First-principles data

With r2SCAN+rVV10, we obtain for the reaction C5H9O2* + H2O → tBuCOOH + OH* at a full inhibitor layer of pivalic acid (bound by tBuCOOH + OH* → C5H9O2* + H2O; 3.3 per nm²) on amorphous HfO2 surface bearing 6.7 OH groups per nm² (surface cell area 1.19 nm²) (remark: one patch of a glass that a learned potential made) a H-O distance at the transition state (a bond that the reaction forms, shorter of two) of 1.13 Å, a H-O distance at the transition state (a bond that the reaction forms, longer of two) of 1.42 Å, a O-Hf distance at the transition state (a bond that the reaction forms) of 2.13 Å, a O-H distance at the transition state (a bond that the reaction breaks, shorter of two) of 1.06 Å, a O-H distance at the transition state (a bond that the reaction breaks, longer of two) of 1.32 Å and a C-Hf distance at the transition state (a bond that the reaction breaks) of 3.20 Å. Calculations on the reaction Ru(C5H5)(CO)2* + H2 → RuH(C5H5)(CO)2* + H* (with that H on an atom that held the fragment) on a-TiO2, 4.1 OH·nm⁻², with O-Ru(C5H5)(CO)2* from CpRu(CO)2Et (O-H* + RuCpEt(CO)2 → O-Ru(C5H5)(CO)2* + C2H6) (surface cell area 1.46 nm²) with r2SCAN+rVV10 (remark: one patch of a glass that a learned potential made) yield a H-O distance at the transition state (a bond that the reaction forms) of 1.97 Å, a Ru-H distance at the transition state (a bond that the reaction forms) of 2.31 Å, a H-H distance at the transition state (a bond that the reaction breaks) of 0.77 Å, a lower bound on the transition state's imaginary frequency of 356 cm-1 and a zero-point correction to the transition-state energy (relative to the separated reactants) of 0.08 eV. Calculations on the reaction Ru(acac)(CO)2* + H2 → RuH(CO)2* + Hacac on amorphous Si3N4 with 4.3 NH2 and 4.3 NH per nm², carrying the product of N-H* + Ru(acac)2(CO)2 → N-Ru(acac)(CO)2* + Hacac (surface cell area 2.33 nm²) with r2SCAN+rVV10 (remark: one patch of a glass that a learned potential made; the precursor's own reaction is doubtful; the slab has a lower form) yield a H-O distance at the transition state (a bond that the reaction forms) of 1.38 Å, a Ru-H distance at the transition state (a bond that the reaction forms) of 1.72 Å, a H-H distance at the transition state (a bond that the reaction breaks) of 0.98 Å, a Ru-O distance at the transition state (a bond that the reaction breaks, shorter of two) of 2.10 Å, a Ru-O distance at the transition state (a bond that the reaction breaks, longer of two) of 2.63 Å and a lower bound on the transition state's imaginary frequency of 759 cm-1. With r2SCAN+rVV10, we obtain for the reaction Co(CO)2* + H2 → CoH(CO)2* + H* (with that H on an atom that held the fragment) on amorphous SiO2 with 4.1 OH per nm², carrying the product of O-H* + CoCp(CO)2 → O-Co(CO)2* + CpH (1.45 nm² cell) (remark: one patch of a glass that a learned potential made; other bonds change too; the precursor's own reaction is doubtful; the slab has a lower form) a H-O distance at the transition state (a bond that the reaction forms) of 1.47 Å, a Co-H distance at the transition state (a bond that the reaction forms) of 1.63 Å, a H-H distance at the transition state (a bond that the reaction breaks) of 0.90 Å and a lower bound on the transition state's imaginary frequency of 732 cm-1. With r2SCAN+rVV10, we obtain for the reaction MoOF3* + H2 → MoHF3(OH)* on disordered RuO2 layer on Ru(0001), with 3.8 OH per nm² (a model of ruthenium's native oxide), carrying the product of O-H* + MoOF4 → O-MoOF3* + HF (surface cell area 1.57 nm²) (remark: one patch of a glass that a learned potential made) a H-O distance at the transition state (a bond that the reaction forms) of 1.20 Å, a Mo-H distance at the transition state (a bond that the reaction forms) of 1.92 Å, a H-H distance at the transition state (a bond that the reaction breaks) of 1.10 Å and a lower bound on the transition state's imaginary frequency of 1551 cm-1. Calculations on the reaction Ru(EtCp)* + H2 → RuH(EtCp)* + H* (with that H on an atom that held the fragment) on amorphous Ta2O5 surface with an OH density of 4.7 nm⁻² and chemisorbed O-Ru(EtCp)* formed when Ru(EtCp)(dmpd) reacts at O-H* and releases Hdmpd (surface cell area 1.27 nm²) with r2SCAN+rVV10 (remark: one patch of a glass that a learned potential made; the precursor's own reaction is doubtful; the slab has a lower form) yield a H-O distance at the transition state (a bond that the reaction forms) of 1.15 Å, a Ru-H distance at the transition state (a bond that the reaction forms) of 1.76 Å, a H-H distance at the transition state (a bond that the reaction breaks) of 1.18 Å, a lower bound on the transition state's imaginary frequency of 599 cm-1 and a zero-point correction to the transition-state energy (relative to the separated reactants) of 0.08 eV. With r2SCAN+rVV10, we obtain for the reaction MoOCl3* + H2 → MoHCl3(OH)* on amorphous MoO3 with 4.1 OH per nm² (a model of molybdenum's native oxide), carrying the product of MoOCl4 → MoOCl3* + Cl* (surface cell area 1.46 nm²) (remark: one patch of a glass that a learned potential made; the precursor's own reaction is doubtful) a H-O distance at the transition state (a bond that the reaction forms) of 1.26 Å, a Mo-H distance at the transition state (a bond that the reaction forms) of 1.79 Å, a H-H distance at the transition state (a bond that the reaction breaks) of 1.03 Å and a lower bound on the transition state's imaginary frequency of 1635 cm-1.